Calculated properties

Q: What does r²SCAN+U shifted to the HSE06 gap give for the manganese iron oxide Mn4FeO8 (space group No. 12)?
A: The long-wavelength refractive index is 2.45, the electronic part of the relative permittivity (ε_el) is 6.00, the real refractive index (589 nm) is 3.18, the birefringence Δn at long wavelengths is 0.432, the double refraction for 589 nm light is 1.178 and the direct absorption onset at α = 1 μm⁻¹ is 1.93 eV.

Task: estimate the r²SCAN+U shifted to the HSE06 gap result for the barium manganese hafnium oxide Ba2MnHfO6 (space group No. 225).
Answer: long-wavelength refractive index 2.24, electronic part of the relative permittivity (ε_el) 5.02, real refractive index (589 nm) 2.33, ν_d 17, direct absorption onset at α = 1 μm⁻¹ 3.68 eV and computed absorption threshold measured from the band-gap energy 0.16 eV

Q: What does r²SCAN shifted to the HSE06 gap give for LiSc2SbO6 (space group No. 146)?
A: The long-wavelength refractive index is 1.91, the electronic part of the relative permittivity (ε_el) is 3.66, the real refractive index (589 nm) is 1.94, the birefringence Δn at long wavelengths is 0.034, the double refraction for 589 nm light is 0.035 and the ν_d is 41.

Q: What does r²SCAN+rVV10 shifted to the HSE06 gap give for C14H9F5N2O2 (space group No. 4)?
A: The long-wavelength refractive index is 1.74, the electronic part of the relative permittivity (ε_el) is 3.02, the real refractive index (589 nm) is 1.78, the birefringence Δn at long wavelengths is 0.254, the double refraction for 589 nm light is 0.285 and the ν_d is 24.

Q: What does r²SCAN+U shifted to the HSE06 gap give for Ti6CCl12 (space group No. 1)?
A: The long-wavelength refractive index is 2.33, the electronic part of the relative permittivity (ε_el) is 5.41, the real refractive index (589 nm) is 2.94, the birefringence Δn at long wavelengths is 0.106, the double refraction for 589 nm light is 0.258 and the direct absorption onset at α = 1 μm⁻¹ is 2.02 eV.

Q: What does r²SCAN+rVV10 shifted to the HSE06 gap give for the sodium bismuth chloride Na3BiCl6 (space group No. 5)?
A: The long-wavelength refractive index is 1.80, the electronic part of the relative permittivity (ε_el) is 3.22, the real refractive index (589 nm) is 1.84, the birefringence Δn at long wavelengths is 0.029, the double refraction for 589 nm light is 0.032 and the ν_d is 24.

Q: What does r²SCAN+rVV10 shifted to the HSE06 gap give for the sodium gadolinium iodide Na3GdI6 (space group No. 5)?
A: The long-wavelength refractive index is 1.87, the electronic part of the relative permittivity (ε_el) is 3.49, the real refractive index (589 nm) is 1.91, the birefringence Δn at long wavelengths is 0.005, the double refraction for 589 nm light is 0.006 and the ν_d is 26.

Task: estimate the r²SCAN+rVV10 shifted to the HSE06 gap result for C6H3ONCl4 (space group No. 2).
Answer: long-wavelength refractive index 1.81, electronic part of the relative permittivity (ε_el) 3.27, real refractive index (589 nm) 1.88, birefringence Δn at long wavelengths 0.376, double refraction for 589 nm light 0.477 and ν_d 13